{"formula": "SrPd2Ge2", "sg": "I4/mmm", "case": "(100) surface, 6.5 Å film", "xc": "WC", "work function [eV]": 3.39}